r2SCAN+rVV10 predicts that the reaction O-H* + LaCp3 → O-La(C5H5)2* + CpH (LaCp3 = tris(cyclopentadienyl)lanthanum) at a full inhibitor layer of butanethiol (bound by BuSH + OH* → C4H9S* + H2O; 3.3 per nm²) on amorphous HfO2 with 6.7 OH per nm² (1.19 nm² cell) (remark: one patch of a glass that a learned potential made; the inhibitors move aside, over an unknown barrier) has an interatomic distance between the reacting hydrogen and carbon atoms at the transition state of 1.31 Å, an interatomic distance between the reacting lanthanum and oxygen atoms at the transition state of 2.61 Å, an interatomic distance between the reacting oxygen and hydrogen atoms at the transition state of 1.32 Å, a shortest of the 5 reacting La–C distances at the transition state of 3.01 Å and a rTS(La–C), longest of 5 reacting contacts of 3.41 Å.
r2SCAN+rVV10 gives the reaction O-H* + AlHMe2 → O-AlHMe* + CH4 (AlHMe2 = hydridodimethylaluminium) at a full inhibitor layer of (dimethylamino)trimethylsilane (bound by SiMe3(NMe2) + H* → SiC3H9* + C2H7N; 2.8 per nm²), less one molecule per cell, on amorphous SiO2 with 4.1 OH per nm² (1.45 nm² cell) (remark: one patch of a glass that a learned potential made; the slab has a lower form) an interatomic distance between the reacting hydrogen and carbon atoms at the transition state of 1.60 Å, a shorter active Al-O distance in the transition state of 1.96 Å, a reacting Al-O distance at the transition state (longer of two) of 2.67 Å, an interatomic distance between the reacting oxygen and hydrogen atoms at the transition state of 1.09 Å and an interatomic distance between the reacting aluminum and carbon atoms at the transition state of 2.12 Å.
r2SCAN+rVV10 predicts that the reaction [C6H5N]H* + Ru(EtCp)2 → [C6H5N]Ru(EtCp)* + EtCpH (Ru(EtCp)2 = bis(ethylcyclopentadienyl)ruthenium) at a full inhibitor layer of aniline (bound by aniline + OH* → C6H6N* + H2O; 3.8 per nm²), less one molecule per cell, on disordered RuO2 layer on Ru(0001), with 3.8 OH per nm² (a model of ruthenium's native oxide) (1.57 nm² cell) (remark: one patch of a glass that a learned potential made) has an interatomic distance between the reacting hydrogen and carbon atoms at the transition state of 1.39 Å, an interatomic distance between the reacting ruthenium and nitrogen atoms at the transition state of 2.16 Å, an interatomic distance between the reacting nitrogen and hydrogen atoms at the transition state of 1.50 Å, a shortest of the 5 reacting Ru–C distances at the transition state of 2.28 Å and a rTS(Ru–C), longest of 5 reacting contacts of 3.65 Å.
r2SCAN+rVV10 predicts that the reaction [C6H5N]H* + Ru(EtCp)2 → [C6H5N]Ru(EtCp)* + EtCpH (Ru(EtCp)2 = bis(ethylcyclopentadienyl)ruthenium) at a full inhibitor layer of aniline (bound by aniline → C6H6N* + ½ H2; 2.7 per nm²) on pristine W(110) (1.48 nm² cell) has an interatomic distance between the reacting hydrogen and carbon atoms at the transition state of 1.19 Å, an interatomic distance between the reacting ruthenium and nitrogen atoms at the transition state of 2.01 Å, an interatomic distance between the reacting nitrogen and hydrogen atoms at the transition state of 1.63 Å, a shortest of the 5 reacting Ru–C distances at the transition state of 2.16 Å and a rTS(Ru–C), longest of 5 reacting contacts of 3.18 Å.